crystal & symmetry & case & functional & remark & result \\
\hline
tetragonal LaNiP & I4$_1$md & constrained to the LaNiAs lattice & PBEsol & without LO-TO splitting & highest Γ-point phonon frequency 275 1/cm \\
hexagonal BaAuSn & P$\bar{6}$m2 & - & r²SCAN & doubtful: it relaxed to a cell whose proportions differ from the given one's by over 8% & formation energy -0.8 eV per atom \\